Computed values

## strontium oxyorthosilicate [P4/ncc]
derived from the study of a defect (r²SCAN, against HSE06's band edges), and from the study of self-trapping (r²SCAN, with the carrier's self-interaction removed) results
energy to replace an electron hole with H⁺: -1.01 eV

## orthorhombic Ca2Si [Pnma]
r²SCAN results
bulk modulus B: 39 GPa

## CsYTi2O6 [P4/mmm]
r²SCAN+rVV10 results
weighted surface energy of the Wulff shape: 0.70 J/m^2
dominant facet family's share of the equilibrium crystal shape (ECS) area: 51 %
ECS flatness: 2.08
elongation of the Wulff shape: 1
sphericity Ψ of the equilibrium particle shape: 0.84
energy of formation of a 5 nm nanocrystal: -3.269 eV/atom

## Ba4AuAsS3 [P63/mmc]
r²SCAN results
calculated electronic band gap: 0.00 eV